Calculated properties

thermal ALD of MoSi2 on Mo/Si-terminated tetragonal MoSi2(110) from Mo(PF3)6, then Si2Cl6, then H2, doses: 10 Pa for 2 s then 100 Pa for 10 s then 100 Pa for 10 s, with 5 s purges by a mean-field microkinetic model on RPBE//rev-vdW-DF2 (worse than guessing on published processes) (remark: this model missed its lab check; some by-products' volatility is assumed; no growth of MoSi2; that may be false, as this functional puts deposition too far uphill) -> net areal density of Mo atoms added per cycle at 100 °C 0.00 atoms/nm², net areal density of Si atoms added per cycle at 100 °C 0.00 atoms/nm², net areal density of Mo atoms added per cycle at 200 °C 0.00 atoms/nm², net areal density of Si atoms added per cycle at 200 °C 0.00 atoms/nm², net areal density of Mo atoms added per cycle at 300 °C 0.00 atoms/nm², net areal density of Si atoms added per cycle at 300 °C 0.00 atoms/nm²
thermal ALD of Mo5Si3 on Si-terminated Mo5Si3(110) from Mo(CO)6, then SiH4, doses: 10 Pa for 2 s then 100 Pa for 10 s, with 5 s purges by a mean-field microkinetic model on rev-vdW-DF2 (worse than guessing on published processes) (remark: this model missed its lab check; growth from the precursor alone may be false; the model has no sink for the precursor's carbon, so any that stays limits growth; no growth of Mo5Si3, with solid SiC favoured; that may be false, as this functional puts deposition too far uphill) -> net areal density of Mo atoms added per cycle at 100 °C 0.00 atoms/nm², net areal density of Si atoms added per cycle at 100 °C 0.00 atoms/nm², net areal density of Mo atoms added per cycle at 200 °C 0.00 atoms/nm², net areal density of Si atoms added per cycle at 200 °C 0.00 atoms/nm²